r2SCAN+rVV10 run on RuSbS (space group P21/c) finished: formation energy = -0.55 eV/atom
DFT (r2SCAN) run on intermetallic Hf6Ir7Al16 (space group Fm-3m) finished: formation energy = -0.90 eV/atom
hybrid DFT (HSE06) run on Cu3Ni4HfV16O48 (space group C2) finished: formation energy = -2.22 eV/atom
DFT (r2SCAN) run on Cu72TlSi23 (space group P-6m2), no spin finished: formation energy = -0.04 eV/atom
hybrid DFT (HSE06) run on CaTiGeO5 (space group P2_1/c) finished: formation energy = -2.73 eV/atom
DFT (r2SCAN) run on intermetallic LaAu3Al4 (space group P4/mmm) finished: formation energy = -0.70 eV/atom
DFT (r2SCAN) run on SnGe4O9 (space group C2) finished: formation energy = -1.69 eV/atom
DFT (r2SCAN) run on α-Pt12Si5 finished: formation energy = -0.61 eV/atom
DFT (r2SCAN) run on PbBiVO5 (lead bismuth vanadium oxide) (space group C2/m) finished: formation energy = -1.94 eV/atom
r2SCAN+U run on zircon GdVO4 finished: formation energy = -3.18 eV/atom
r2SCAN+rVV10 run on Ba4ZrAs4 (barium zirconium arsenide) (space group P-43n) finished: formation energy = -1.38 eV/atom
DFT (r2SCAN) run on Zr3Te2S4 (space group P3m1) finished: formation energy = -1.54 eV/atom
DFT (r2SCAN) run on Mg8Ga4TiO16 (space group P-1) finished: formation energy = -2.64 eV/atom
r2SCAN+rVV10 run on YAgTe2 (yttrium silver telluride) (space group P3m1) finished: formation energy = -1.05 eV/atom
r2SCAN+rVV10 run on Ba2Zr7O16 (barium zirconium oxide) (space group R-3) finished: formation energy = -3.71 eV/atom
r2SCAN+rVV10 run on CdIn4Sb4S (space group R3m) finished: formation energy = -0.28 eV/atom